Calculated properties

| Crystal | System | Functional | Remark | Result |
|---|---|---|---|---|
| amorphous HfO2 with 6.7 OH per nm², then modified (added HCl: 0.8 per nm²) | recoil ejection of Cl from the surface, Cl bonded to 1 surface Hf atom and 1.27 Å lower than the highest atom, initial velocity along the outward normal, 1.19 nm² supercell, T = 0 K | PBEsol on r²SCAN geometries | not checked against measurements; a learned potential made the glass | unrelaxed removal energy of neutral Cl (all atoms fixed) 5.79 eV |
| hydroxylated wurtzite ZnO(10-10), with 3.0 terminal OH, 3.0 bridging OH and 3.0 H2O per nm² of surface | surface O atom (bonded to H and Zn, and to In of the adsorbate; accepting an H bond from O; 0.1 Å above the adsorbate-free surface's top heavy atom) beside the adsorbed product of the step O-H* + InMe3 → O-InMe2* + CH4, coverage = 0.75/nm2 | PBEsol ΔSCF on r²SCAN+rVV10 geometries | its lab check passed, but had no case like this; the product may have lower forms | O 1s core ionization energy (relative to the vacuum level of the surface with no adsorbate, calibrated using one experimental peak) 536.52 eV; E_B(O 1s) − E_B(substrate O 1s) 1.47 eV |
| indium gallium oxide (amorphous, 2 In per 1 Ga) | O atom (bonded to 1 In and 2 Ga; 2.95 Å from the defect) at interstitial H (charge +1; as a hydroxyl; nearest metals Ga at 2.3 Å, In at 2.4 Å, Ga at 2.6 Å, In at 3.0 Å and In at 3.4 Å) | r²SCAN | not checked against measurements; a learned potential made the glass; without the cell's charged background, about 0.2 eV higher per unit of positive charge; with the core hole its sign may differ | O 1s binding energy shift without final-state effects, relative to the O average in the defect-free film -0.51 eV; initial-state O 1s core-level binding energy shift relative to the same atom in the defect-free structure 0.00 eV |
| the reaction SiH3N(CH3)2* → N(CH3)2* + SiH3* on Si-terminated CoSi2(111) precovered with 5.4 Co per nm² | 1.12 nm² cell | rev-vdW-DF2 | this method missed its lab check on clean surfaces' barriers | energy of the activated complex relative to the reactant in the gas phase -1.58 eV |